DFT results

With r²SCAN, we obtain for an In atom (with a share of the trapped electrons; neighbours O at 2.10, 2.10 and 2.19 Å; nearest metal Ga at 2.67 Å; 1.67 Å from the defect) at an O vacancy (charge 0; the missing O was bonded to 1 In and 2 Ga; nearest metals In at 1.7 Å, Ga at 1.8 Å, Ga at 2.8 Å, Ga at 3.1 Å and In at 3.3 Å) in amorphous In-Ga-O with In:Ga = 1:2 (remark: such values missed their lab check, which had only other elements; a learned potential made the glass; includes a lasting rearrangement of the glass) a C_Q(¹¹⁵In) of -336 MHz and a η_Q of 0.86.
Calculations on palladium diffusion via vacancies in orthorhombic IrSi (Pnma) (Si sublattice, paired with V_Si, lattice parameters b < a < c) with r²SCAN (remark: not checked against measurements) yield an E_b(solute–vacancy), with E_b > 0 for attraction of 0.51 eV.